DFT results

ferroelectric orthorhombic HfO2 (100)/monoclinic InTaO4 (010) junction
functional: r²SCAN+rVV10
work of separation: 2.56 J/m²
shortest distance across: 2.14 Å
interface dipole: 0.890 eV

face-centered cubic Al (100)/tetragonal TiAlN2 (001) [rock salt (100)] junction
functional: r²SCAN+rVV10
work of separation: 1.81 J/m²
shortest distance across: 2.20 Å
contact potential: 2.67 eV

P-3m1 CaMg2N2(0001) on R-3 CrGeTe3(0001)
functional: r²SCAN+rVV10
work of separation: 0.590 J/m²
shortest distance across: 3.09 Å
interface dipole: -1.55 eV

cotunnite-type BaH2 (001)/tetragonal Ga2Te5 (100) junction, coincidence cell 2
functional: r²SCAN+rVV10
work of separation: 0.284 J/m²
shortest distance across: 3.08 Å
interface dipole: -0.847 eV

Au (111) on a Ga2O3 (01−12) (corundum type) substrate
functional: r²SCAN+rVV10
remark: this method failed a lab check: a work of adhesion's change between two substrates
work of separation: 1.11 J/m²
work of adhesion (at most twice the metal's surface energy): 1.11 J/m²
contact angle: 95.3 degrees

cuprite Cu2O (110)/tetragonal PbClF (001) junction
functional: r²SCAN+rVV10
work of separation: 0.682 J/m²
shortest distance across: 2.18 Å
interface dipole: 0.470 eV

fcc Cu (111)/trigonal Cs2PtC2 (10-10) junction, coincidence cell 2
functional: r²SCAN+rVV10
remark: this method failed a lab check: work of separation
work of separation: 0.493 J/m²

hexagonal Ta4AlC3 (0001)/pyroxene-type BiGaO3 (001) junction
functional: r²SCAN+rVV10
remark: this method failed a lab check: work of separation
work of separation: 2.25 J/m²

tetragonal AlInP2 (100) [zincblende (110)]/hexagonal YSF (10-10) junction
functional: r²SCAN+rVV10
work of separation: 0.666 J/m²
shortest distance across: 2.50 Å
interface dipole: -0.303 eV

cubic Fe4N (110)/D03 Fe3Si (110) junction
functional: r²SCAN+rVV10
work of separation: 3.71 J/m²
shortest distance across: 2.31 Å
contact potential: -0.677 eV

Fm-3m Pt(111) on R-3m Ca2PI(0001)
functional: r²SCAN+rVV10
remark: this method failed a lab check: work of separation
work of separation: 0.739 J/m²

cubic ThN (111)/cubic TaN (100) junction
functional: r²SCAN+rVV10
work of separation: 2.84 J/m²
shortest distance across: 2.48 Å
contact potential: 0.657 eV

P-AuBr (001)/cubic AlAs (110) junction
functional: r²SCAN+rVV10
work of separation: 0.178 J/m²
shortest distance across: 3.42 Å
interface dipole: 0.000244 eV

Fm-3m Au(110) on R-3m SrCN2(01-12)
functional: r²SCAN+rVV10
remark: this method failed a lab check: work of separation
work of separation: 0.889 J/m²

tetragonal BiOF (001)/half-Heusler LiAlSi (100) junction
functional: r²SCAN+rVV10
work of separation: 0.894 J/m²
shortest distance across: 1.77 Å
interface dipole: -0.368 eV

α-Li2O (111)/cubic BaO (100) junction
functional: r²SCAN+rVV10
work of separation: 0.673 J/m²
shortest distance across: 1.91 Å
interface dipole: 0.0957 eV

F-43m TiPtSn(100) on I-42d CdSiAs2(101)
functional: r²SCAN+rVV10
work of separation: 1.32 J/m²
shortest distance across: 2.41 Å
interface dipole: -0.278 eV

cubic CsAu (110)/palmierite-type Ba3V2O8 (01-15) junction
functional: r²SCAN+rVV10
work of separation: 0.507 J/m²
shortest distance across: 2.81 Å
interface dipole: -0.979 eV

cubic SrTiO3 (100)/tetragonal BaO2 (001) junction
functional: r²SCAN+rVV10
work of separation: 1.47 J/m²
shortest distance across: 2.05 Å
interface dipole: 0.897 eV

cubic YMg (111)/α-B6O (0001) junction
functional: r²SCAN+rVV10
remark: this method failed a lab check: work of separation
work of separation: 3.97 J/m²

rhombohedral Bi2Te2S (0001)/hexagonal CdS (0001)A junction
functional: r²SCAN+rVV10
work of separation: 0.253 J/m²
shortest distance across: 3.23 Å
interface dipole: -0.354 eV

Fm-3m Al(110) on R-3m RbTbS2(10-14), fit 2
functional: r²SCAN+rVV10
remark: this method failed a lab check: work of separation
work of separation: 0.503 J/m²

hexagonal YSi2 (10-11)/hexagonal AlN (11-20) junction
functional: r²SCAN+rVV10
remark: this method failed a lab check: work of separation
work of separation: 1.46 J/m²

Fm-3m Ag(110) on P21/m Bi2In4S9(001), fit 3
functional: r²SCAN+rVV10
remark: this method failed a lab check: work of separation
work of separation: 1.07 J/m²